First-principles data

CsRb3Cu2Sn2 [Pm]
functional: DFT (PBEsol)
mean distance from the Cu site to its 2 nearest neighbours: 2.490 Å

AgTlBr2Cl2 [Cm]
functional: DFT-LDA
computed smallest direct gap: 0.775 eV

Al3B2P5 [I-4m2], in the Al3B2As5 lattice
functional: hybrid DFT (HSE06)
mean electron effective mass: 0.38 electron masses

CsMnCoCl6 [P312]
functional: DFT (PBEsol)
remark: doubtful
mean electron effective mass: 4.37 electron masses

CsK2Ag3C6 [C2/m]
functional: hybrid DFT (HSE06)
formation energy: 0.34 eV per atom

Ba3CaTe2Se2 [Ima2]
functional: PET-MAD-S 1.6 (machine-learned potential)
transverse speed of sound in a polycrystal: 2.130 km/s
elastic Debye temperature: 211.1 K

AgAsF4 [P4/mmm]
functional: DFT (r2SCAN)
onset of strong absorption (10 per μm): 4.074 eV
reflectance at 589 nm: 11.40 %
refractive index at 589 nm: 2.020
extinction coefficient at 589 nm: 0.003
refractive index at 193 nm: 1.568
extinction coefficient at 193 nm: 1.149

MnFe2Pt2Pd [P4/mmm]
functional: AM05
volume: 13.6 Å³ per atom

HfTiPd2Ge4 [P4mm]
functional: DFT (r2SCAN)
elastic constant C33: 195.4 GPa
elastic constant C44: 74.40 GPa
Poisson's ratio (Hill average): 0.278
longitudinal speed of sound in a polycrystal: 4.872 km/s
transverse speed of sound in a polycrystal: 2.700 km/s
elastic Debye temperature: 352.5 K

InB3N3P [Imm2]
functional: r²SCAN+D3(BJ)
volume: 13.8 Å³ per atom

BaMnAs2O8 [C2/m]
functional: vdW-DF-cx
net magnetic moment: 0.25 μB per atom

Ta2Si [I4/mmm]
functional: hybrid DFT (HSE06)
bulk modulus: 212 GPa

C10H10F6ClN2P [C2/m], shear strain of +1.5% between the [100] and [010] directions
functional: r²SCAN+D3(BJ)
remark: doubtful
mean electron effective mass: 3.46 electron masses

rhombohedral KO3I
functional: AM05
computed smallest direct gap: 2.549 eV
measured: KO3I (P1): optical gap = 4.02 eV (single crystal, 298 K, optical absorption edge)

AgAuIn4 [Pmma]
functional: HISS
remark: doubtful: it includes the strain energy of another functional's geometry
energy relative to the P-6m2 order: -2.384 meV/atom

AgIn4AlSe8 [P-42m]
functional: hybrid DFT (HSE06)
computed smallest direct gap: 1.477 eV

KOsF6 [R-3]
functional: hybrid DFT (HSE06)
remark: doubtful
mean electron effective mass: 6.14 electron masses

Mn5Fe2Co3 [P4/mmm], +2% biaxial strain in the (100) plane
functional: SevenNet-l3i5 (machine-learned potential)
volume: 10.5 Å³ per atom

Mg6Rh2Pt [P-3m1], +2% biaxial strain in the (0001) plane
functional: DFT (r2SCAN)
remark: doubtful: two programs disagree under PBEsol
refractive index at 193 nm: 0.936

C2H3P [Cmc21], at 4.5 GPa
functional: HSE06+D3
remark: doubtful: two programs disagree under rVV10
lattice constant c: 8.884 Å

SrEu4Ag5 [P4/mmm], in the SrCa4Ag5 lattice
functional: hybrid DFT (HSE06)
spin polarisation near the Fermi level: 17.74 %
largest spin moment on one atom: 7.137 μB

Cd6InSb [I4/mmm], in the Au6InSb lattice
functional: DFT (r2SCAN)
computed band gap: 0.00 eV

CuCNS [P63mc], under uniaxial strain of -2.4% in the [1-100] direction, other dimensions fixed
functional: GLLB-SC
remark: doubtful
mean electron effective mass: 0.82 electron masses

Kr [Im-3m]
functional: LDA (VWN)
mean electron effective mass: 0.52 electron masses
measured: Kr (solid, Fm-3m): electron mass = 0.5 m_e (from Wannier series of methyl iodide impurity, impurity absorption spectra)

La6BiSe8 [Fm-3m]
functional: PET-OMat-S (machine-learned potential)
shear modulus (Hill average): 27.30 GPa
Young's modulus (Hill average): 69.57 GPa
elastic constant C11: 130.1 GPa
elastic constant C12: 11.91 GPa
elastic constant C44: 15.32 GPa
Poisson's ratio (Hill average): 0.274

CuCoBr2I2 [P1]
functional: SCAN+rVV10
net magnetic moment: 0.08 μB per atom

Ti2BAs [Cmcm]
functional: DFT (PBEsol)
density of states within about 0.2 eV of the Fermi level: 0.504 states/eV per atom
shear modulus (Hill average): 104.7 GPa
Young's modulus (Hill average): 249.0 GPa
Poisson's ratio (Hill average): 0.190
longitudinal speed of sound in a polycrystal: 6.949 km/s
transverse speed of sound in a polycrystal: 4.301 km/s

CrB [Cmcm], +3% shear strain between [001] and [100]
functional: DFT (PBEsol)
computed band gap: 0.00 eV
measured: unstrained CrB (orthorhombic, Bf type, Cmcm): band gap = 0 eV (metallic, no gap)

CaNi2Pd2In6 [Amm2]
functional: DFT (PBEsol)
lowest optical phonon at the zone centre (negative if imaginary): 66.94 cm⁻¹

HfTi3O8 [R-3m]
functional: DFT (PBEsol)
mean electron effective mass: 0.91 electron masses

Sr2ZnF6 [I4/mmm]
functional: v2-sregTM
hole mass (harmonic mean over directions): 1.228 m_e

InSe [I4/mmm]
functional: r²SCAN+D3(BJ)
density of states within about 0.2 eV of the Fermi level: 0.058 states/eV per atom